Calculated properties

r2SCAN predicts that an O atom (bonded to 1 Ga and 2 Zn; 3.01 Å from the defect) at an O vacancy holding one H (charge -1; as H on metal; the missing O was bonded to 2 Ga and 1 Zn; nearest metals Ga at 1.8 Å, Ga at 1.9 Å, Zn at 2.4 Å, Zn at 3.1 Å and Zn at 3.3 Å) in amorphous InGaZnO4 of low density (5.24 g/cm³) (remark: not checked against measurements; a learned potential made the glass; metals trap two of the electrons, and in HSE06 such forms are almost never as stable as charge +1; without the cell's charged background, about 0.2 eV higher per unit of positive charge; with the core hole its sign may differ) has an O 1s binding energy shift in the initial-state approximation, relative to the O mean in the pristine film of -0.45 eV and an O 1s BE shift (initial state only, same atom, defective minus pristine) of -0.12 eV.